DFT results

compound & symmetry & case & functional & density of electronic states g(E) within roughly 0.2 eV on either side of the Fermi level [states/eV per atom] & Fermi-surface average of v$_F$ [10⁵ m/s] & spin polarisation in the vicinity of the Fermi level [%] & maximum site-projected spin moment [μB] \\
\hline
TiCo$_2$Al & Fm$\bar{3}$m, #225 & on the lattice of TiPt2Al & TM & 0.428 & 3.637 & 68.50 & 0.888 \\